[HSE06+D3] MoSSe [Pmma]: length of lattice vector a = 12.85 Å, lattice parameter b = 3.199 Å, unit cell dimension c = 5.533 Å, ρ_calc = 6.047 g/cm³, mean nearest-neighbour (NN) spacing = 2.420 Å, mean interlayer spacing ⟨d⟩ = 6.423 Å
[r2SCAN] MgSSe2Zn2 [Cm, No. 8], Te(Se) center (site 3 of 4), 1/8 substitution: length of lattice vector a = 20.89 Å, lattice parameter b = 4.039 Å, unit cell dimension c = 6.994 Å, average distance from the dopant site to its 4 nearest neighbors = 2.594 Å, per-atom volume change ΔV/V0 = 2.082 %